Simulation summary

Co (Fm-3m), solute Sn on the (111) surface, unreconstructed, with the B step (close-packed, with a triangular microfacet), on the vicinal (332) surface with terraces 11.3 Å wide, one Sn per 7.3 Å of step, with Sn in place of a top-layer Co atom at the step's foot
functional: RPBE on rescaled PBEsol geometries
magnetic moment on the Sn atom: 0.1 Bohr magnetons